Formula, Case, Method, Remark, ΔE_seg from a substitutional site in bulk Al3Sc (negative = attractive) [eV]
Σ5 (310)[001] symmetric tilt CSL boundary in L1₂ Al3Sc with Al substituted by Ni, "replacing Al at the most compressed boundary site, coverage of one solute atom per 1.06 nm²", DFT (r2SCAN), not checked against measurements, -0.65
Ti substituting for Al at the coincidence interface of Al3Sc(111) with Ti(0001), "replacing one Al atom 3.6 Å from the interface, one solute per 0.87 nm², 1:4 commensurate surface cells, twist angle 0°, in-plane strains of -1.6% and -1.6% in Ti", DFT (r2SCAN), "not checked against measurements; an idealized interface, with no sites tried inside the Ti", -0.05
Ni substituting for Al at the coincidence interface of Al3Sc(111) with two sheets of graphene, "substituting on the most compressed Al site, one solute atom per 0.87 nm², matched at 3:16 surface cells, rotated by 30°, graphene strained by 1.8% and 1.8%", r2SCAN+rVV10, "not checked against measurements; an idealized interface, with no sites tried inside the graphene", 0.53
"Sc-site Ti at the commensurate Al3Sc(111)/TaN(0001) heterointerface, with TaN in the WC structure type and Ta-terminated", "substituting for Sc 3.6 Å from the interface plane, one solute atom per 0.87 nm², matched at 1:4 surface cells, rotated by 0°, TaN strained by -1.6% and -1.6%", DFT (r2SCAN), "not checked against measurements; an idealized interface, with no sites tried inside the TaN", 0.09